Yb-substituted GaN in the layered hexagonal phase, kept flat, with Yb at 16.7% cation-site occupancy, zero external stress, random alloy modelled by one Ga40Yb8N48 SQS by r2SCAN+rVV10 (remark: not checked against measurements) -> energy relative to the wurtzite phase 352.9 meV per formula unit
sphalerite-type Al0.67Sc0.33N with Ca and Hf occupying 2.08% and 2.08% of the cation sublattice, respectively, zero external stress, random alloy modelled by one Al30Sc16HfCaN48 SQS by PBEsol (remark: not checked against measurements) -> energy relative to the wurtzite phase 117.8 meV per formula unit
sphalerite-type GaN with Zn and Zr occupying 25% and 25% of the cation sublattice, respectively, zero external stress, random alloy modelled by one Ga24Zn12Zr12N48 SQS by PBEsol (remark: not checked against measurements) -> energy relative to the wurtzite phase 34.6 meV per formula unit
sphalerite-type AlN with B and Y occupying 16.7% and 16.7% of the cation sublattice, respectively, zero external stress, random alloy modelled by one Al32B8Y8N48 SQS by r2SCAN+rVV10 (remark: not checked against measurements) -> energy relative to the wurtzite phase 62.2 meV per formula unit
layered hexagonal (held flat) GaN with Er on 33.3% of the cation sites, stress-free, one quasi-random Ga32Er16N48 cell by HSE06 on r2SCAN+rVV10 geometries (remark: not checked against measurements) -> energy relative to the wurtzite phase 257.4 meV per formula unit
(Li, Nb)-codoped GaN in the rocksalt structure (12.5% and 12.5% of cation sites, respectively), zero external stress, random alloy modelled by one Ga36Li6Nb6N48 SQS by HSE06 on r2SCAN+rVV10 geometries (remark: the same calculation in r2SCAN+rVV10 missed its lab check) -> energy relative to the wurtzite phase 441.6 meV per formula unit
La-substituted Al0.75Sc0.25N in the layered hexagonal phase, kept flat, with La at 16.7% cation-site occupancy, zero external stress, random alloy modelled by one Al28Sc12La8N48 SQS by HSE06 on r2SCAN+rVV10 geometries (remark: not checked against measurements) -> energy relative to the wurtzite phase 177.5 meV per formula unit
sphalerite-type GaN with Ca and Ta occupying 25% and 12.5% of the cation sublattice, respectively, zero external stress, random alloy modelled by one Ga30Ca12Ta6N48 SQS by PBEsol (remark: not checked against measurements) -> energy relative to the wurtzite phase 41.3 meV per formula unit
rock salt AlN with Ca on 8.33% of the cation sites and Ge on 8.33% of the cation sites, stress-free, one quasi-random Al40Ca4Ge4N48 cell by LDA (remark: the same calculation in r2SCAN+rVV10 missed its lab check) -> energy relative to the wurtzite phase 241.9 meV per formula unit
zinc blende GaN with Yb on 25% of the cation sites, stress-free, one quasi-random Ga36Yb12N48 cell by PBEsol (remark: not checked against measurements) -> energy relative to the wurtzite phase 62.9 meV per formula unit
zinc blende GaN doped with 25% Er on the cation sites, zero external stress, random alloy modelled by one Ga36Er12N48 SQS by r2SCAN+rVV10 (remark: not checked against measurements) -> energy relative to the wurtzite phase 72.1 meV per formula unit
Ti-substituted Al0.67Sc0.33N in the zinc blende structure, 18.8% of cation sites, charge-balanced by empty cation sites (6.25% of cation sites), zero external stress, random alloy modelled by one Al20Sc16Ti9N48 SQS by r2SCAN+rVV10 (remark: not checked against measurements) -> energy relative to the wurtzite phase 166.0 meV per formula unit